Simulation summary

With PBE, we obtain for neutral P(Al) in ordered Ga₀.₅Al₀.₅P (P-4m2) (32-atom supercell, referenced to the pure elements) a ΔEf of 3.1 eV. With PET-OMAD-S (machine-learned potential), we obtain for neutral v(Ti) (site 3 of 3) in HfTi₂N₃ (P-3m1) (48-atom supercell, referenced to the pure elements) a ΔEf of 3.8 eV. Calculations on neutral Hᵢ in titanium diantimonide (I4/mcm) (24-atom host supercell, Sb-rich regime) with r²SCAN yield a ΔEf of 1.0 eV. With r²SCAN+D3(BJ), we obtain for neutral v(Te) (site 4 of 5) in BiSb₃SeTe₅ (Cm) (30-atom supercell, referenced to the pure elements) (remark: doubtful: it includes the strain energy of another functional's geometry) a ΔEf of 1.6 eV.